{"compound": "interstitially incorporated Co in amorphous LaAlO3", "system": "charge +2, Fermi level at the gap centre, ⟨lowest-energy site⟩ averaged over the simulation cells", "method": "HSE06 on r2SCAN geometries", "remark": "not checked against measurements; a learned potential made the glass", "formation energy with μ_Co set to the energy of an isolated Co atom [eV]": -3.61}
{"compound": "RuO2 (ruthenium oxide)", "space_group": "P42/mnm", "system": "Ar trapped at a vacancy of Ru, 6 O neighboring Ar, counting the cost of forming the Ru vacancy, chemical potentials from gas-phase Ar and elemental Ru", "method": "DFT-r2SCAN", "remark": "not checked against measurements; run without spin, though r2SCAN would give the crystal moments", "dissolution energy neglecting zero-point vibrations [eV]": 7.44, "heat of solution with zero-point correction [eV]": 7.49}